Computed values

We ran PBEsol on Zr substituting for Sc in Sc2MoGa5 in I4mm (1 in 8) and found that its DOS within ~0.4 eV of EF is 0.430 states/eV per atom.
When a Re atom occupying an Al lattice site (ReAl) (site 2 of 3) in WAl5 in P6_322 (with 10% rhenium) is calculated with SCAN, the DOS within ~0.4 eV of EF is 0.339 states/eV per atom.
We ran optPBE-vdW on Hf2CrIr in P4/mmm and found that its DOS within ~0.4 eV of EF is 0.820 states/eV per atom, its spin polarization near the Fermi level is -39.00 % and its maximum site-projected spin moment is 1.076 μ_B.
We ran r2SCAN+D3(BJ)-ATM on an Au atom occupying a Cu lattice site (AuCu) (site 5 of 5) in AgCu7 in P2/m (site fraction 1/28) and found that its DOS within ~0.4 eV of EF is 0.279 states/eV per atom.